Computed values

| formula | case | theory | remark | result |
|---|---|---|---|---|
| amorphous Si<sub>2</sub>N<sub>2</sub>O network | reaction Si-O + NH3 → Si-NH2 + H-O of one molecule with one Si-O bond, at one 1.61 Å bond picked as typical, with the attacked Si bonded to 3 O and 1 N, and the leaving O to 2 Si at an angle of 122° to the bond | r²SCAN+rVV10 | this method missed its lab check on reaction energies; a learned potential made the glass; other bonds change too; the attacked bond doesn't fully break | overall reaction energy from the free gas molecule and guest-free glass to the product (negative if downhill) 1.91 eV |
| gas-phase dissociative electron attachment e⁻ + AsH(NMe2) → As(NMe2) + H⁻ | - | PBE0-D3(BJ)//ωB97X-D3(BJ) | not checked against measurements; a ground state's spin is unsure | E<sub>th</sub> (thermochemical, 0 K) 2.27 eV |